DFT results

| Crystal | Space group | Case | Theory | Result |
|---|---|---|---|---|
| orthorhombic Zr3NbC4 | Cmmm | - | BEEF-vdW | N(E) within ~0.4 eV of EF 0.257 states/eV per atom |
| tetragonal silver zinc phosphate(100) | I-4 | 10.2 Å thick | HSEsol | electron affinity 4.30 eV |